First-principles data

formula, system, theory, remark, result
non-crystalline In–Ga–Zn oxide with [In]:[Ga]:[Zn] = 4:2:3, "O atom (neighbours In at 2.12 Å (which has 6 O), In at 2.14 Å (6 O), In at 2.18 Å (6 O); 2.84 Å from the defect) at an O vacancy (charge +1; the missing O was bonded to 2 In and 1 Ga; nearest metals Ga at 1.7 Å, In at 2.0 Å, In at 2.1 Å, In at 3.1 Å and Ga at 3.2 Å)", LAK on r2SCAN geometries, a learned potential made the glass; this form is never the stable one in HSE06, spin-up minus spin-down s-electron count in the atomic PAW sphere 0.005 electrons; α minus β p-electron population in the atom's PAW sphere 0.045 electrons
InGaZnO4 quenched into the amorphous state at 3 K ps⁻¹, "In atom (neighbours O at 2.02, 2.03, 2.14, 2.26 and 2.61 Å; nearest metal Ga at 3.16 Å; 4.32 Å from the defect) at an O vacancy (charge +1; the missing O was bonded to 3 Ga; nearest metals Ga at 1.8 Å, Ga at 2.0 Å, Ga at 2.4 Å, Ga at 2.8 Å and Zn at 3.4 Å)", r²SCAN, a learned potential made the glass; this form is never the stable one in HSE06, spin-up minus spin-down s-electron count in the atomic PAW sphere -0.001 electrons; α minus β p-electron population in the atom's PAW sphere -0.001 electrons; d contribution to the atomic spin moment inside the PAW sphere 0.000 electrons
non-crystalline In–Ga–Zn oxide with [In]:[Ga]:[Zn] = 2:1:3, "In atom (neighbours O at 2.08, 2.09, 2.18, 2.20 and 2.31 Å; H at 2.02 Å; nearest metal Zn at 3.00 Å; 2.02 Å from the defect) at interstitial H (charge 0; as H on metal; nearest metals Zn at 1.7 Å, In at 2.0 Å, Zn at 2.8 Å, Zn at 2.9 Å and Zn at 3.0 Å)", HSE06 on r2SCAN geometries, a learned potential made the glass; the structure isn't a minimum in HSE06; this form is never the stable one in HSE06, spin-up minus spin-down s-electron count in the atomic PAW sphere -0.005 electrons; α minus β p-electron population in the atom's PAW sphere 0.006 electrons; d contribution to the atomic spin moment inside the PAW sphere 0.021 electrons
non-crystalline In–Ga–Zn oxide with [In]:[Ga]:[Zn] = 1:3:2, "In atom (neighbours O at 2.06, 2.07, 2.07, 2.24 and 2.36 Å; nearest metal Ga at 3.05 Å; 3.46 Å from the defect) at an O vacancy (charge +1; the missing O was bonded to 1 In, 1 Ga and 1 Zn; nearest metals Ga at 1.7 Å, Zn at 2.0 Å, In at 2.5 Å, Ga at 3.1 Å and In at 3.5 Å)", HSE06 on r2SCAN geometries, a learned potential made the glass; this form is never the stable one in HSE06, spin-up minus spin-down s-electron count in the atomic PAW sphere -0.001 electrons; α minus β p-electron population in the atom's PAW sphere -0.002 electrons; d contribution to the atomic spin moment inside the PAW sphere 0.000 electrons